r2SCAN predicts that an O atom (bonded to 2 In, 1 Ga and 1 Zn; to 2 In and 2 Ga without the defect; 2.80 Å from the defect) at an O vacancy with one H 2.3 Å away (charge -1; as H on metal; the missing O was bonded to 1 In and 2 Ga; the metals nearest to the vacant site are Ga at 1.5 Å, Zn at 1.6 Å, Zn at 2.3 Å, Ga at 2.5 Å and Ga at 3.0 Å) in amorphous InGaZnO₄ (remark: not checked against measurements; a learned potential made the glass; metals trap two of the electrons, and in HSE06 such forms are almost never as stable as charge +1; without the cell's charged background, about 0.2 eV higher per unit of positive charge; with the core hole its sign may differ) has an initial-state O 1s binding-energy shift (relative to its element's mean in the defect-free film) of 0.42 eV and an initial-state O 1s binding-energy shift (relative to the same atom without the defect) of 0.43 eV.

r2SCAN predicts that an O atom (bonded to 4 In; 2.98 Å from the defect) at an O vacancy holding one H (charge +1; as H on metal; the missing O was bonded to 3 In; nearest metals In at 2.1 Å, In at 2.3 Å, In at 2.4 Å, Zn at 3.1 Å and In at 3.8 Å) in amorphous oxide of In and Zn in the atomic ratio 5:1 (remark: not checked against measurements; a learned potential made the glass; without the cell's charged background, about 0.2 eV higher per unit of positive charge; with the core hole its sign may differ) has an initial-state O 1s binding-energy shift (relative to its element's mean in the defect-free film) of 0.43 eV and an initial-state O 1s binding-energy shift (relative to the same atom without the defect) of 0.25 eV.

r2SCAN gives an O atom (bonded to 3 Ga; 3.52 Å from the defect) at an O vacancy holding one H (charge -1; as H on metal; the missing O was bonded to 3 Ga; nearest metals Ga at 1.6 Å, Ga at 1.7 Å, Ga at 2.2 Å, Ga at 3.2 Å and Ga at 3.3 Å) in amorphous oxide of Ga and Zn in the atomic ratio 5:1 (remark: not checked against measurements; a learned potential made the glass; metals trap two of the electrons; without the cell's charged background, about 0.2 eV higher per unit of positive charge; with the core hole its sign may differ) an initial-state O 1s binding-energy shift (relative to its element's mean in the defect-free film) of -0.02 eV and an initial-state O 1s binding-energy shift (relative to the same atom without the defect) of -0.07 eV.

r2SCAN predicts that an O atom (bonded to 4 Zn; 3.10 Å from the defect) at interstitial H (charge +1; as a hydroxyl; nearest metals Zn at 2.4 Å, Zn at 2.5 Å, Zn at 2.6 Å, Zn at 2.7 Å and In at 2.7 Å) in amorphous oxide of In and Zn in the atomic ratio 1:2 (remark: not checked against measurements; a learned potential made the glass; without the cell's charged background, about 0.2 eV higher per unit of positive charge; with the core hole its sign may differ) has an initial-state O 1s binding-energy shift (relative to its element's mean in the defect-free film) of 0.20 eV and an initial-state O 1s binding-energy shift (relative to the same atom without the defect) of 0.13 eV.

r2SCAN gives an O atom (bonded to 3 Ga; 2.44 Å from the defect) at interstitial H (charge -1; as a hydroxyl; nearest metals Ga at 2.4 Å, Ga at 2.5 Å, Ga at 2.6 Å, Ga at 2.6 Å and Ga at 2.9 Å) in amorphous Ga2O3 (remark: not checked against measurements; a learned potential made the glass; metals trap two of the electrons; includes a lasting rearrangement of the glass; without the cell's charged background, about 0.2 eV higher per unit of positive charge; with the core hole its sign may differ) an initial-state O 1s binding-energy shift (relative to its element's mean in the defect-free film) of -0.04 eV and an initial-state O 1s binding-energy shift (relative to the same atom without the defect) of -0.54 eV.

r2SCAN predicts that an O atom (bonded to 3 In; 2.68 Å from the defect) at an O vacancy holding one H (charge +1; as H on metal; the missing O was bonded to 3 In and 1 Ga; nearest metals Ga at 1.7 Å, In at 2.4 Å, In at 2.4 Å, In at 2.8 Å and Zn at 3.5 Å) in amorphous phase of In-Ga-Zn-O with 5:1:6 cation stoichiometry (remark: not checked against measurements; a learned potential made the glass; without the cell's charged background, about 0.2 eV higher per unit of positive charge; with the core hole its sign may differ) has an initial-state O 1s binding-energy shift (relative to its element's mean in the defect-free film) of -0.39 eV and an initial-state O 1s binding-energy shift (relative to the same atom without the defect) of 0.23 eV.

r2SCAN predicts that an O atom (bonded to 1 In, 1 Ga and 2 Zn; 2.86 Å from the defect) at interstitial H (charge -1; as a hydroxyl; nearest metals Ga at 2.3 Å, Zn at 2.6 Å, In at 2.7 Å, Ga at 2.8 Å and In at 2.8 Å) in amorphous In-Ga-Zn oxide (In:Ga:Zn = 3:1:2) (remark: not checked against measurements; a learned potential made the glass; it may ionize in a larger cell; metals trap two of the electrons, and in HSE06 such forms are almost never as stable as charge +1; without the cell's charged background, about 0.2 eV higher per unit of positive charge; with the core hole its sign may differ) has an initial-state O 1s binding-energy shift (relative to its element's mean in the defect-free film) of 0.63 eV and an initial-state O 1s binding-energy shift (relative to the same atom without the defect) of -0.16 eV.

r2SCAN predicts that an O atom (bonded to 2 In and 3 Zn; 3.53 Å from the defect) at interstitial H (charge +1; as a hydroxyl; nearest metals Zn at 2.3 Å, Zn at 2.4 Å, Zn at 2.5 Å, Zn at 2.6 Å and Zn at 3.1 Å) in amorphous In-Zn oxide (In:Zn = 1:5) (remark: not checked against measurements; a learned potential made the glass; without the cell's charged background, about 0.2 eV higher per unit of positive charge; with the core hole its sign may differ) has an initial-state O 1s binding-energy shift (relative to its element's mean in the defect-free film) of 0.22 eV and an initial-state O 1s binding-energy shift (relative to the same atom without the defect) of -0.10 eV.